Computed values

Within r²SCAN+rVV10, MoIn$_{16}$Al$_{16}$Sb$_{31}$ in Cmm2 is found to have an energy of formation of -0.1 eV/atom.
Within r²SCAN, TlF$_{2}$ in P6$_{3}$mc is found to have an energy of formation of -2.0 eV/atom.
Hf$_{3}$S in Cmcm was studied in r²SCAN, where its energy of formation equals -0.8 eV/atom.
Within r²SCAN, Sr$_{3}$U$_{2}$N$_{6}$ in C2/m is found to have an energy of formation of -1.2 eV/atom.
ScZrCu2As3 in P21/m was studied in r²SCAN, where its energy of formation equals -0.9 eV/atom.
NaBa$_{7}$Bi$_{3}$Te$_{3}$ in R3 was studied in r²SCAN+rVV10, where its energy of formation equals -1.5 eV/atom.
Within r²SCAN+rVV10, Mg$_{3}$Se$_{2}$S in C2 is found to have an energy of formation of -1.5 eV/atom.
Within r²SCAN, Li3Y4AgSe2S6 in C2/m is found to have an energy of formation of -1.9 eV/atom.
RbNbTeO$_{6}$ in Ima2 was studied in r²SCAN, where its energy of formation equals -2.1 eV/atom.
Within r²SCAN+rVV10, Ba3Ca2Bi3 in P63/mcm is found to have an energy of formation of -1.1 eV/atom.
B2TeF6 in P31 was studied in r²SCAN+rVV10, where its energy of formation equals -2.7 eV/atom.
Within r²SCAN, CaLaNiN in Cmcm is found to have an energy of formation of -0.8 eV/atom.
Mg$_{2}$SI$_{2}$ in P$\bar{3}$c1 was studied in r²SCAN+rVV10, where its energy of formation equals -1.3 eV/atom.
Within LAK, MgBe$_{7}$Si$_{8}$P$_{16}$ in P$\bar{4}$ is found to have an energy of formation of -0.4 eV/atom.
Within r²SCAN+rVV10, Al$_{3}$AsS$_{3}$ in Pc is found to have an energy of formation of -1.0 eV/atom.
Within r²SCAN, NiSiTe in R-3m is found to have an energy of formation of -0.3 eV/atom.